{"formula": "amorphous In-Ga-Zn oxide (In:Ga:Zn = 1:3:6)", "case": "O atom (bonded to 1 Ga and 3 Zn; 3.38 Å from the defect) at an O vacancy (charge 0; the missing O was bonded to 1 Ga and 3 Zn; nearest metals Ga at 1.6 Å, Zn at 1.7 Å, Zn at 1.8 Å, Zn at 2.7 Å and Zn at 3.0 Å)", "xc": "DFT (r2SCAN)", "remark": "such values missed their lab check; a learned potential made the glass", "nuclear quadrupole coupling constant C_Q of ¹⁷O [MHz]": -2.76, "asymmetry parameter of the nuclear quadrupole interaction": 0.86}
{"formula": "a-In–Ga–Zn–O with cation ratio In:Ga:Zn = 2:3:1", "case": "O atom (bonded to 3 In and 1 Zn at 1.96 to 2.20 Å), pristine, quenched model 7", "xc": "DFT (r2SCAN)", "remark": "such values missed their lab check; a learned potential made the glass", "nuclear quadrupole coupling constant C_Q of ¹⁷O [MHz]": -2.46, "asymmetry parameter of the nuclear quadrupole interaction": 0.22}
{"formula": "amorphous gallium zinc oxide with an atomic Ga:Zn ratio of 1:5", "case": "O atom (bonded to 1 Ga and 3 Zn; 3.81 Å from the defect) at interstitial H (charge -1; as H on metal; nearest metals Zn at 1.6 Å, Zn at 1.8 Å, Zn at 3.0 Å, Zn at 3.0 Å and Zn at 3.2 Å)", "xc": "LAK on r2SCAN geometries", "remark": "such values missed their lab check; a learned potential made the glass; usually not the lowest form at this charge", "nuclear quadrupole coupling constant C_Q of ¹⁷O [MHz]": -2.37}
{"formula": "amorphous InGaZnO4", "case": "O atom (bonded to 2 Ga and 3 Zn; to 2 Ga and 2 Zn without the defect; 3.16 Å from the defect) at an O vacancy with one H 2.7 Å away (charge -1; as H on metal; the missing O was bonded to 1 In and 3 Zn; the metals nearest to the vacant site are In at 1.4 Å, Zn at 2.2 Å, Zn at 2.4 Å, Zn at 3.0 Å and In at 3.2 Å)", "xc": "HSE06 on r2SCAN geometries", "remark": "such values missed their lab check; a learned potential made the glass; metals trap two of the electrons, and in HSE06 such forms are almost never as stable as charge +1; includes a lasting rearrangement of the glass", "nuclear quadrupole coupling constant C_Q of ¹⁷O [MHz]": -2.19}
{"formula": "a-In–Ga–Zn–O with cation ratio In:Ga:Zn = 4:1:1", "case": "O atom (bonded to 2 In and 1 Ga; 3.04 Å from the defect) at an O vacancy holding one H (charge +1; as H on metal; the missing O was bonded to 3 In; nearest metals In at 2.1 Å, In at 2.3 Å, In at 2.5 Å, In at 3.1 Å and In at 3.2 Å)", "xc": "DFT (r2SCAN)", "remark": "such values missed their lab check; a learned potential made the glass", "nuclear quadrupole coupling constant C_Q of ¹⁷O [MHz]": 4.72, "asymmetry parameter of the nuclear quadrupole interaction": 0.72}
{"formula": "amorphous indium gallium oxide with an atomic In:Ga ratio of 1:1", "case": "O atom (bonded to 2 In and 2 Ga; 3.25 Å from the defect) at interstitial H (charge +1; as a hydroxyl; nearest metals Ga at 2.3 Å, Ga at 2.5 Å, In at 2.7 Å, In at 2.8 Å and Ga at 3.3 Å)", "xc": "LAK on r2SCAN geometries", "remark": "such values missed their lab check; a learned potential made the glass; includes a lasting rearrangement of the glass", "nuclear quadrupole coupling constant C_Q of ¹⁷O [MHz]": 2.17}
{"formula": "amorphous indium zinc oxide with an atomic In:Zn ratio of 1:2", "case": "O atom (bonded to 3 Zn; 3.80 Å from the defect) at interstitial H (charge -1; as a hydroxyl; nearest metals Zn at 2.2 Å, Zn at 2.5 Å, Zn at 2.6 Å, In at 2.8 Å and In at 2.9 Å)", "xc": "DFT (r2SCAN)", "remark": "such values missed their lab check; a learned potential made the glass; it may ionize in a larger cell; metals trap two of the electrons, and in HSE06 such forms are almost never as stable as charge +1", "nuclear quadrupole coupling constant C_Q of ¹⁷O [MHz]": 3.81, "asymmetry parameter of the nuclear quadrupole interaction": 0.68}
{"formula": "amorphous indium gallium oxide with an atomic In:Ga ratio of 1:5", "case": "O atom (bonded to 3 Ga; 2.19 Å from the defect) at an O vacancy (charge +2; the missing O was bonded to 3 Ga; nearest metals Ga at 2.0 Å, Ga at 2.0 Å, Ga at 2.3 Å, Ga at 2.8 Å and Ga at 3.0 Å)", "xc": "LAK on r2SCAN geometries", "remark": "such values missed their lab check; a learned potential made the glass", "nuclear quadrupole coupling constant C_Q of ¹⁷O [MHz]": -4.22}
{"formula": "a-In–Ga–Zn–O with cation ratio In:Ga:Zn = 1:1:2", "case": "O atom (bonded to 1 In, 1 Ga and 2 Zn; 2.74 Å from the defect) at an O vacancy holding one H (charge -1; as H on metal; the missing O was bonded to 2 In and 2 Zn; nearest metals Zn at 1.7 Å, Zn at 2.0 Å, In at 2.1 Å, In at 2.1 Å and In at 3.1 Å)", "xc": "DFT (r2SCAN)", "remark": "such values missed their lab check; a learned potential made the glass; it may ionize in a larger cell; metals trap two of the electrons, and in HSE06 such forms are almost never as stable as charge +1", "nuclear quadrupole coupling constant C_Q of ¹⁷O [MHz]": -3.55, "asymmetry parameter of the nuclear quadrupole interaction": 0.56}
{"formula": "amorphous gallium zinc oxide with an atomic Ga:Zn ratio of 2:1", "case": "O atom (bonded to 2 Ga and 1 Zn; 2.93 Å from the defect) at an O vacancy (charge 0; the missing O was bonded to 2 Ga and 1 Zn; nearest metals Ga at 1.5 Å, Ga at 1.6 Å, Zn at 2.4 Å, Zn at 3.1 Å and Ga at 3.2 Å)", "xc": "HSE06 on r2SCAN geometries", "remark": "such values missed their lab check; a learned potential made the glass", "nuclear quadrupole coupling constant C_Q of ¹⁷O [MHz]": 3.16}
{"formula": "amorphous indium zinc oxide with an atomic In:Zn ratio of 5:1", "case": "O atom (bonded to 4 In; 3.53 Å from the defect) at interstitial H (charge -1; as H on metal; nearest metals In at 1.9 Å, In at 2.0 Å, In at 2.9 Å, In at 3.1 Å and In at 3.3 Å)", "xc": "LAK on r2SCAN geometries", "remark": "such values missed their lab check; a learned potential made the glass; usually not the lowest form at this charge; includes a lasting rearrangement of the glass", "nuclear quadrupole coupling constant C_Q of ¹⁷O [MHz]": -2.30}
{"formula": "a-In–Ga–Zn–O with cation ratio In:Ga:Zn = 3:2:1", "case": "O atom (bonded to 1 In, 2 Ga and 1 Zn; 3.92 Å from the defect) at interstitial H (charge -1; as a hydroxyl; nearest metals In at 2.6 Å, Zn at 2.6 Å, In at 2.7 Å, Ga at 2.8 Å and Ga at 3.0 Å)", "xc": "DFT (r2SCAN)", "remark": "such values missed their lab check; a learned potential made the glass; it may ionize in a larger cell; metals trap two of the electrons, and in HSE06 such forms are almost never as stable as charge +1", "nuclear quadrupole coupling constant C_Q of ¹⁷O [MHz]": -2.55, "asymmetry parameter of the nuclear quadrupole interaction": 0.50}
{"formula": "amorphous In-Ga oxide (In:Ga = 3:1)", "case": "O atom (bonded to 3 In; 3.60 Å from the defect) at interstitial H (charge +1; as a hydroxyl; nearest metals Ga at 2.4 Å, In at 2.6 Å, In at 2.7 Å, In at 2.8 Å and In at 3.1 Å)", "xc": "HSE06 on r2SCAN geometries", "remark": "such values missed their lab check; a learned potential made the glass; the sign means little, as η is near 1", "nuclear quadrupole coupling constant C_Q of ¹⁷O [MHz]": -5.06}
{"formula": "amorphous In-Zn oxide (In:Zn = 1:1)", "case": "O atom (bonded to 3 In and 1 Zn; to 4 In without the defect; 3.82 Å from the defect) at an O vacancy holding two H (charge +2; as one H on metal and a hydroxyl; the missing O was bonded to 3 In; nearest metals In at 1.9 Å, In at 2.3 Å, In at 2.7 Å, Zn at 3.3 Å and Zn at 3.4 Å)", "xc": "LAK on r2SCAN geometries", "remark": "such values missed their lab check; a learned potential made the glass; includes a lasting rearrangement of the glass", "nuclear quadrupole coupling constant C_Q of ¹⁷O [MHz]": 4.95}
{"formula": "amorphous indium gallium oxide with an atomic In:Ga ratio of 1:2", "case": "O atom (bonded to 1 In and 3 Ga; 3.89 Å from the defect) at interstitial H (charge +1; as a hydroxyl; nearest metals Ga at 2.3 Å, Ga at 2.4 Å, In at 2.8 Å, Ga at 3.0 Å and Ga at 3.0 Å)", "xc": "HSE06 on r2SCAN geometries", "remark": "such values missed their lab check; a learned potential made the glass", "nuclear quadrupole coupling constant C_Q of ¹⁷O [MHz]": -2.45}
{"formula": "a-In–Ga–Zn–O with cation ratio In:Ga:Zn = 1:4:1", "case": "O atom (bonded to 2 Ga and 2 Zn; 3.01 Å from the defect) at an O vacancy (charge +2; the missing O was bonded to 1 In, 1 Ga and 1 Zn; nearest metals Ga at 2.0 Å, Zn at 2.3 Å, In at 2.8 Å, Ga at 3.1 Å and Zn at 3.1 Å)", "xc": "DFT (r2SCAN)", "remark": "such values missed their lab check; a learned potential made the glass; includes a lasting rearrangement of the glass", "nuclear quadrupole coupling constant C_Q of ¹⁷O [MHz]": 4.39, "asymmetry parameter of the nuclear quadrupole interaction": 0.35}